When TaNbS4 [Pm] is calculated with LDA (remark: doubtful: the cells may differ in a second way, such as a distortion that only some of them made, so their differences needn't come from the stated change), the density of states within about 0.4 eV of the Fermi level is 0.665 states/eV per atom.

When scandium zirconium nitride (ScZrN) [P3m1] is calculated with HSE06, the density of states within about 0.4 eV of the Fermi level is 0.496 states/eV per atom.

We ran PBEsol on Y6As2PS3 [P-1] and found that its density of states within about 0.4 eV of the Fermi level is 0.308 states/eV per atom.

We ran HSEsol on Ti replacing Zr (Ti_{Zr}) in hafnium zirconium oxide (HfZrO) [P2_1/c] (1-in-8 replacement) and found that its density of states within about 0.4 eV of the Fermi level is 0.254 states/eV per atom.

When a neutral Cu-on-Sn antisite (Cu_{Sn}) in Cu-In-Sn compound CuInSn [P4/nmm] (24-atom host supercell) is calculated with OFR2, the density of states within about 0.4 eV of the Fermi level is 0.384 states/eV per atom.

We ran BEEF-vdW on a neutral Ba-on-Cu antisite (Ba_{Cu}) in barium copper silicide (Ba3Cu3Si2) [R-3m] (32-atom host supercell) and found that its density of states within about 0.4 eV of the Fermi level is 0.512 states/eV per atom.

We ran r2SCAN on the Sr-Y-Au-Zn compound SrYAu2Zn2 [C2/m] and found that its density of states within about 0.4 eV of the Fermi level is 0.607 states/eV per atom, its shear modulus (Hill average) is 21.09 GPa, its Young's modulus (Hill average) is 57.14 GPa, its Poisson's ratio (Hill average) is 0.354, its longitudinal speed of sound in a polycrystal is 3.323 km/s and its transverse speed of sound in a polycrystal is 1.578 km/s.

We ran PBEsol on scandium monogermanide (ScGe) [C2/c] and found that its density of states within about 0.4 eV of the Fermi level is 0.510 states/eV per atom.

We ran HSE06 on Pd replacing Au (Pd_{Au}) (8-fold site) in Zr-Nb-Au compound Zr4NbAu3 [P4/mmm] (1-in-12 replacement) and found that its density of states within about 0.4 eV of the Fermi level is 0.908 states/eV per atom.

When Hg replacing Al (Hg_{Al}) in Rh-Cu-Al compound Rh2CuAl [P4/mmm] (1-in-8 replacement) is calculated with vdW-DF2, the density of states within about 0.4 eV of the Fermi level is 0.865 states/eV per atom.

We ran WC on lanthanum chromium oxide (La3CrO) [Pm-3m] and found that its density of states within about 0.4 eV of the Fermi level is 1.026 states/eV per atom, its spin polarisation near the Fermi level is 7.34 % and its largest spin moment on one atom is 4.329 μB.

When the neutral N self-interstitial (N_{i}) in strontium hafnium nitride (SrHf3N4) [P6_3/mmc] (48-atom host supercell) is calculated with HSE06, the density of states within about 0.4 eV of the Fermi level is 0.182 states/eV per atom.